First-principles data

Task: estimate the PET-OMat-S (machine-learned potential) result for the (010) surface of AgInZrTe3 in P21/m (6.1 Å film).
Answer: surface energy 0.3 J/m2